DFT results

formula	space group	case	theory	remark	effective mass of electrons [m0]
Zn3S2Te	P63mc	-	DFT (PBEsol)	doubtful: the gap is so narrow that the bands may be inverted	0.11
Ca1 Hf1 O8 Sr5	Immm	-	DFT (PBEsol)	-	0.50
Sc1 Se2	P$\bar{1}$	-	HISS+SOC	-	0.48
Bi2 Br1 Cl1 O2	P4mm	sheet, layer count 1	rev-vdW-DF2	-	0.26
S3 Te1 W2	Cm	-	HISS	-	0.47
SrPtH4	Immm	-	r2SCAN meta-GGA	-	0.30
InSb2S4F	C2/m	-	r²SCAN+D3(BJ)	-	0.33
Al3 As1 Ga3 N2 P3	Cm	-	r2SCAN meta-GGA	-	0.16
fluorite calcium fluoride	-	-	HSE06 hybrid DFT	-	0.56
Co1 Mo1 O6 Te1	P2$_1$2$_1$2	sheet, layer count 1	rVV10	not the ground state; doubtful	4.68
Ga2 S1 Te1	P$\bar{3}$m1	sheet, layer count 1	TM	-	0.22
Br2 Co1 O3 Sb2	P$\bar{1}$	sheet, 2-layer	r2SCAN meta-GGA	not the ground state; doubtful	2.85
F8 Ni2 Sr1 Zn1	Cmmm	-	HSEsol	-	1.73
Cl1 I2 In1 Pb1	Cmcm	sheet, 2-layer	DFT-LDA	-	0.51
Al1 F1 H5 Lu1	I4mm	-	PBEsol+D3(BJ)	-	0.71
Al1 As1 B2 P2	C2	-	vdW-DF3-opt1	-	0.31
Al2 In6 O8 Pt1	Fm$\bar{3}$m	-	HISS+SOC	-	0.25
Ga1 Mg1 N4 P1 Zn1	Pc	-	r2SCAN meta-GGA	-	0.32
Bi4 Cl3 I1 Se4	Pm	-	WC	-	0.37
Cl1 Sb1 Se1	R$\bar{3}$m	sheet, layer count 1	r²SCAN+D3(BJ)	-	0.21
C3 Ge3 Si2	Cm	-	DFT (PBEsol)	-	0.37
Al2 As3 Ga1 In3 Sb3	P31m	-	HSE06 hybrid DFT	-	0.06
Hg1 I2 Mg1	R$\bar{3}$m	-	DFT-LDA	-	0.43
Al1 Bi1 O8 V2	P$\bar{1}$	-	WC	doubtful	2.00